Relaxed structures from a DFT study of SiH3 adsorbed on Ru/Si-terminated CsCl-type RuSi(110) precovered with 8.2 Si per nm²

They can include metastable forms and reference structures, such as a clean host or a free molecule. Learned potentials proposed many of the starting structures, and made any amorphous part.

A slab (H3Ru32Si41), relaxed in rev-vdW-DF2 with the first 32 atoms held:
76
Lattice="10.1525 0 0 -3.3842 9.5719 0 0 0 25" pbc="T T F"
Ru 0.846 1.196 6
Si 3.384 1.196 6
Ru 5.922 1.196 6
Si 8.46 1.196 6
Si 0 3.59 6
Ru 2.538 3.59 6
Si 5.076 3.59 6
Ru 7.614 3.59 6
Ru -0.846 5.982 6
Si 1.692 5.982 6
Ru 4.23 5.982 6
Si 6.768 5.982 6
Si -1.692 8.375 6
Ru 0.846 8.375 6
Si 3.384 8.375 6
Ru 5.922 8.375 6
Si 0 0 8.072
Ru 2.538 0 8.072
Si 5.076 0 8.072
Ru 7.614 0 8.072
Ru -0.846 2.393 8.072
Si 1.692 2.393 8.072
Ru 4.23 2.393 8.072
Si 6.768 2.393 8.072
Si -1.692 4.786 8.072
Ru 0.846 4.786 8.072
Si 3.384 4.786 8.072
Ru 5.922 4.786 8.072
Ru -2.538 7.179 8.072
Si 0 7.179 8.072
Ru 2.538 7.179 8.072
Si 5.076 7.179 8.072
Ru 0.875 1.185 10.124
Si 8.447 1.184 10.147
Si 5.07 3.593 10.13
Ru 7.613 3.586 10.123
Ru -0.842 5.977 10.141
Ru 4.22 5.983 10.119
Si 6.785 5.982 10.119
Si -1.683 8.366 10.117
Ru 0.824 8.39 10.139
Ru 5.922 8.367 10.119
Si 3.39 1.205 10.189
Ru 5.889 1.216 10.165
Si -0.003 3.592 10.181
Ru 2.571 3.576 10.163
Si 1.689 5.975 10.2
Si 3.343 8.346 10.168
Si 10.135 0.012 12.127
Ru 9.295 2.319 12.147
Ru 5.902 4.792 12.134
Si 5.1 7.157 12.127
Si 1.666 2.41 12.203
Si 6.809 2.362 12.226
Ru 0.812 4.714 12.21
Si 8.412 4.799 12.24
Ru -2.492 7.23 12.188
Si 0.057 7.177 12.245
Ru 2.532 7.216 12.204
Ru 4.194 9.544 12.177
Ru 2.569 0.029 12.257
Si 3.322 4.817 12.269
Si 1.696 9.564 12.252
Ru 4.223 2.414 12.4
H 4.518 2.672 14.197
Si -2.27 8.866 14.245
Si 8.852 0.275 14.322
Si 3.11 1.074 14.336
Si 5.952 3.564 14.306
Si 5.835 6.078 14.268
Si 3.964 7.813 14.263
Si 8.28 2.624 14.417
Si -0.481 4.571 14.362
Si -2.008 6.486 14.52
H 2.228 1.999 15.127
H 4.1 0.491 15.299

A slab (H3Ru32Si41), relaxed in rev-vdW-DF2 with the first 32 atoms held:
76
Lattice="10.1525 0 0 -3.3842 9.5719 0 0 0 25" pbc="T T F"
Ru 0.846 1.196 6
Si 3.384 1.196 6
Ru 5.922 1.196 6
Si 8.46 1.196 6
Si 0 3.59 6
Ru 2.538 3.59 6
Si 5.076 3.59 6
Ru 7.614 3.59 6
Ru -0.846 5.982 6
Si 1.692 5.982 6
Ru 4.23 5.982 6
Si 6.768 5.982 6
Si -1.692 8.375 6
Ru 0.846 8.375 6
Si 3.384 8.375 6
Ru 5.922 8.375 6
Si 0 0 8.072
Ru 2.538 0 8.072
Si 5.076 0 8.072
Ru 7.614 0 8.072
Ru -0.846 2.393 8.072
Si 1.692 2.393 8.072
Ru 4.23 2.393 8.072
Si 6.768 2.393 8.072
Si -1.692 4.786 8.072
Ru 0.846 4.786 8.072
Si 3.384 4.786 8.072
Ru 5.922 4.786 8.072
Ru -2.538 7.179 8.072
Si 0 7.179 8.072
Ru 2.538 7.179 8.072
Si 5.076 7.179 8.072
Ru 0.866 1.198 10.127
Ru 2.531 3.588 10.139
Ru 7.616 3.576 10.134
Ru -0.848 5.974 10.144
Ru 4.214 5.978 10.09
Si 6.79 5.987 10.118
Ru 0.841 8.379 10.112
Ru 5.907 8.393 10.11
Si 3.405 1.213 10.192
Ru 5.931 1.176 10.154
Si 8.449 1.193 10.157
Si -0.001 3.572 10.211
Si 5.057 3.578 10.182
Si 1.672 5.951 10.188
Si -1.641 8.402 10.174
Si 3.344 8.354 10.171
Si 0.015 0.008 12.117
Ru 5.914 4.861 12.128
Si 5.112 7.143 12.071
Ru 9.258 2.265 12.2
Si 6.787 2.359 12.244
Ru 4.287 2.503 12.236
Ru 0.769 4.697 12.24
Si 8.395 4.802 12.24
Si 0.047 7.175 12.236
Ru 2.524 7.181 12.176
Ru -2.51 7.258 12.186
Ru -0.806 9.569 12.21
Si 5.049 0.029 12.312
Si 1.726 2.373 12.291
Si 3.316 4.817 12.26
Ru 4.175 9.472 12.272
Si 8.994 0.572 14.232
Si 3.911 7.773 14.169
Si -2.179 8.946 14.21
Si 5.627 3.424 14.253
Si 8.14 2.85 14.447
Si -0.528 4.72 14.417
Si 5.707 5.934 14.351
Si -2.164 6.56 14.535
H 2.042 9.484 16.006
Si 2.933 8.304 16.235
H 2.118 7.136 16.687
H 3.947 8.63 17.282

A slab (H3Ru32Si41), relaxed in rev-vdW-DF2 with the first 32 atoms held:
76
Lattice="10.1525 0 0 -3.3842 9.5719 0 0 0 25" pbc="T T F"
Ru 0.846 1.196 6
Si 3.384 1.196 6
Ru 5.922 1.196 6
Si 8.46 1.196 6
Si 0 3.59 6
Ru 2.538 3.59 6
Si 5.076 3.59 6
Ru 7.614 3.59 6
Ru -0.846 5.982 6
Si 1.692 5.982 6
Ru 4.23 5.982 6
Si 6.768 5.982 6
Si -1.692 8.375 6
Ru 0.846 8.375 6
Si 3.384 8.375 6
Ru 5.922 8.375 6
Si 0 0 8.072
Ru 2.538 0 8.072
Si 5.076 0 8.072
Ru 7.614 0 8.072
Ru -0.846 2.393 8.072
Si 1.692 2.393 8.072
Ru 4.23 2.393 8.072
Si 6.768 2.393 8.072
Si -1.692 4.786 8.072
Ru 0.846 4.786 8.072
Si 3.384 4.786 8.072
Ru 5.922 4.786 8.072
Ru -2.538 7.179 8.072
Si 0 7.179 8.072
Ru 2.538 7.179 8.072
Si 5.076 7.179 8.072
Ru 0.856 1.187 10.107
Si 8.429 1.173 10.146
Ru 7.613 3.57 10.107
Ru 4.242 5.996 10.115
Si 6.8 5.988 10.121
Ru 0.842 8.382 10.122
Ru 5.925 8.37 10.121
Si 3.403 1.213 10.192
Ru 5.873 1.226 10.171
Si -0.003 3.574 10.211
Ru 2.516 3.611 10.184
Si 5.062 3.584 10.207
Ru -0.798 5.95 10.163
Si 1.686 5.995 10.209
Si -1.645 8.395 10.17
Si 3.339 8.362 10.18
Si 1.646 2.294 12.15
Si 8.469 4.755 12.118
Si 3.392 4.927 12.141
Si 6.762 9.557 12.129
Ru 2.573 0.002 12.197
Ru 9.241 2.28 12.157
Ru 5.985 4.832 12.151
Ru -2.461 7.224 12.187
Ru 2.518 7.216 12.208
Si 5.142 7.17 12.162
Ru 4.14 9.549 12.184
Si 5.033 0.071 12.335
Si 6.764 2.358 12.266
Si 0.066 7.15 12.267
Ru 4.201 2.593 12.384
Ru 0.81 4.656 12.432
Si 2.486 3.644 14.142
Si 3.994 7.837 14.242
Si -2.167 8.962 14.206
Si 8.912 0.408 14.28
Si 5.729 3.421 14.299
Si 5.812 6.003 14.306
Si 8.217 2.747 14.417
Si -0.482 4.737 14.565
Si -2.085 6.608 14.559
H 3.079 4.694 15.045
H 1.951 2.586 15.069
H 0.282 4.745 15.868

A slab (H3Ru32Si41), relaxed in rev-vdW-DF2 with the first 32 atoms held:
76
Lattice="10.1525 0 0 -3.3842 9.5719 0 0 0 25" pbc="T T F"
Ru 0.846 1.196 6
Si 3.384 1.196 6
Ru 5.922 1.196 6
Si 8.46 1.196 6
Si 0 3.59 6
Ru 2.538 3.59 6
Si 5.076 3.59 6
Ru 7.614 3.59 6
Ru -0.846 5.982 6
Si 1.692 5.982 6
Ru 4.23 5.982 6
Si 6.768 5.982 6
Si -1.692 8.375 6
Ru 0.846 8.375 6
Si 3.384 8.375 6
Ru 5.922 8.375 6
Si 0 0 8.072
Ru 2.538 0 8.072
Si 5.076 0 8.072
Ru 7.614 0 8.072
Ru -0.846 2.393 8.072
Si 1.692 2.393 8.072
Ru 4.23 2.393 8.072
Si 6.768 2.393 8.072
Si -1.692 4.786 8.072
Ru 0.846 4.786 8.072
Si 3.384 4.786 8.072
Ru 5.922 4.786 8.072
Ru -2.538 7.179 8.072
Si 0 7.179 8.072
Ru 2.538 7.179 8.072
Si 5.076 7.179 8.072
Ru 0.85 1.21 10.103
Ru 5.908 1.191 10.125
Si 8.467 1.21 10.144
Ru 2.548 3.587 10.117
Ru 7.595 3.602 10.117
Ru -0.838 5.982 10.12
Si 6.746 5.975 10.13
Ru 0.852 8.368 10.131
Ru 5.939 8.371 10.141
Si 3.365 1.175 10.178
Si 0.054 3.618 10.163
Si 5.039 3.569 10.179
Si 1.699 5.995 10.205
Ru 4.229 5.992 10.163
Si -1.674 8.378 10.155
Si 3.38 8.388 10.209
Si 6.766 2.382 12.109
Si 8.452 4.781 12.11
Si -0.027 0.118 12.165
Ru 7.657 0.094 12.185
Ru -0.784 2.448 12.152
Ru 4.199 2.377 12.198
Ru 0.876 4.755 12.215
Si 3.338 4.795 12.239
Ru 7.631 7.106 12.181
Ru 2.574 7.28 12.24
Ru -0.937 9.459 12.187
Si 5.025 0.018 12.285
Si 1.722 2.347 12.306
Ru 5.868 4.734 12.252
Si 0.066 7.144 12.26
Si 5.132 7.177 12.256
Si -2.445 8.558 14.136
Si 5.546 2.987 14.209
Si -0.631 4.06 14.246
Si 7.578 5.693 14.182
Si 8.019 1.993 14.274
Si 3.843 7.371 14.388
Si 5.333 9.238 14.455
Si 5.304 5.356 14.613
H 0.194 7.955 15.721
Si -1.06 8.714 16.018
H 2.642 0.582 16.253
H -1.715 8.153 17.24

A slab (H3Ru32Si41), relaxed in rev-vdW-DF2 with the first 32 atoms held:
76
Lattice="10.1525 0 0 -3.3842 9.5719 0 0 0 25" pbc="T T F"
Ru 0.846 1.196 6
Si 3.384 1.196 6
Ru 5.922 1.196 6
Si 8.46 1.196 6
Si 0 3.59 6
Ru 2.538 3.59 6
Si 5.076 3.59 6
Ru 7.614 3.59 6
Ru -0.846 5.982 6
Si 1.692 5.982 6
Ru 4.23 5.982 6
Si 6.768 5.982 6
Si -1.692 8.375 6
Ru 0.846 8.375 6
Si 3.384 8.375 6
Ru 5.922 8.375 6
Si 0 0 8.072
Ru 2.538 0 8.072
Si 5.076 0 8.072
Ru 7.614 0 8.072
Ru -0.846 2.393 8.072
Si 1.692 2.393 8.072
Ru 4.23 2.393 8.072
Si 6.768 2.393 8.072
Si -1.692 4.786 8.072
Ru 0.846 4.786 8.072
Si 3.384 4.786 8.072
Ru 5.922 4.786 8.072
Ru -2.538 7.179 8.072
Si 0 7.179 8.072
Ru 2.538 7.179 8.072
Si 5.076 7.179 8.072
Ru 5.902 1.195 10.127
Ru 2.543 3.586 10.112
Ru 7.629 3.572 10.11
Ru -0.83 5.987 10.09
Ru 4.233 5.991 10.145
Si 6.747 5.978 10.118
Ru 0.853 8.376 10.139
Ru 5.921 8.389 10.134
Ru 0.838 1.216 10.154
Si 3.364 1.179 10.192
Si 8.472 1.2 10.157
Si 0.04 3.611 10.171
Si 5.025 3.563 10.174
Si 1.712 6.013 10.188
Si -1.672 8.387 10.182
Si 3.385 8.392 10.211
Si 6.754 2.385 12.116
Si 8.425 4.822 12.071
Ru 7.623 7.104 12.127
Si 10.134 0.035 12.245
Ru 7.662 0.128 12.2
Ru 4.19 2.396 12.21
Ru 5.894 4.706 12.186
Ru 0.86 4.783 12.177
Si 3.337 4.79 12.235
Si 5.141 7.163 12.241
Ru 2.615 7.268 12.24
Ru -0.903 9.462 12.236
Si 5.042 0.02 12.291
Si 1.719 2.364 12.313
Ru -0.792 2.492 12.271
Si 0.068 7.148 12.26
Si 7.926 1.822 14.232
Si 5.563 3.018 14.21
Si -0.529 4.191 14.168
Si -2.245 8.541 14.254
Si 7.826 6.029 14.35
Si 3.912 7.246 14.417
Si 5.395 9.115 14.447
Si 5.544 5.403 14.535
H 1.328 2.473 16.008
Si 0.44 3.655 16.238
H 1.255 4.82 16.697
H -0.582 3.329 17.278

A slab (Ru32Si40), relaxed in rev-vdW-DF2 with the first 32 atoms held:
72
Lattice="10.1525 0 0 -3.3842 9.5719 0 0 0 25" pbc="T T F"
Ru 0.846 1.196 6
Si 3.384 1.196 6
Ru 5.922 1.196 6
Si 8.46 1.196 6
Si 0 3.59 6
Ru 2.538 3.59 6
Si 5.076 3.59 6
Ru 7.614 3.59 6
Ru -0.846 5.982 6
Si 1.692 5.982 6
Ru 4.23 5.982 6
Si 6.768 5.982 6
Si -1.692 8.375 6
Ru 0.846 8.375 6
Si 3.384 8.375 6
Ru 5.922 8.375 6
Si 0 0 8.072
Ru 2.538 0 8.072
Si 5.076 0 8.072
Ru 7.614 0 8.072
Ru -0.846 2.393 8.072
Si 1.692 2.393 8.072
Ru 4.23 2.393 8.072
Si 6.768 2.393 8.072
Si -1.692 4.786 8.072
Ru 0.846 4.786 8.072
Si 3.384 4.786 8.072
Ru 5.922 4.786 8.072
Ru -2.538 7.179 8.072
Si 0 7.179 8.072
Ru 2.538 7.179 8.072
Si 5.076 7.179 8.072
Ru 0.859 1.196 10.128
Ru 5.915 1.191 10.13
Ru 2.535 3.59 10.129
Ru 7.617 3.579 10.119
Ru -0.832 5.969 10.137
Ru 4.208 5.994 10.119
Si 6.781 5.986 10.115
Ru 0.84 8.38 10.118
Ru 5.922 8.375 10.116
Si 3.393 1.206 10.184
Si 8.452 1.187 10.168
Si 0.01 3.582 10.202
Si 5.044 3.565 10.167
Si 1.688 5.975 10.2
Si -1.654 8.397 10.175
Si 3.345 8.355 10.182
Si 10.135 0.014 12.149
Ru 5.903 4.808 12.116
Si 5.13 7.144 12.14
Ru 9.294 2.333 12.184
Si 6.795 2.364 12.211
Ru 4.27 2.469 12.222
Ru 0.818 4.698 12.234
Si 3.315 4.82 12.242
Si 8.392 4.816 12.19
Ru -2.498 7.208 12.167
Si 0.048 7.161 12.234
Ru 2.512 7.231 12.221
Ru 4.185 9.544 12.186
Ru -0.844 9.553 12.211
Si 5.034 0.046 12.307
Si 1.736 2.365 12.3
Si 5.624 3.343 14.231
Si 3.982 7.774 14.245
Si -2.197 8.831 14.209
Si -0.543 4.449 14.326
Si 5.741 5.877 14.325
Si 8.849 0.23 14.357
Si 8.116 2.555 14.446
Si -2.119 6.405 14.489
